Simulation summary

crystal, theory, remark, density [g/cm³], Young's modulus [GPa], mean coordination of the cations, mean bond length [Å], formation energy [eV/atom]
amorphous In54Sn25Zn21 oxide, r²SCAN+rVV10, a learned potential made the glass, 6.681, 111, 5.43, 2.109, -1.74
30.8Al2O3-46.2HfO2-23.1Ta2O5 glass (mol%), r²SCAN+rVV10, a learned potential made the glass, 6.999, 125, 5.52, 1.971, -3.30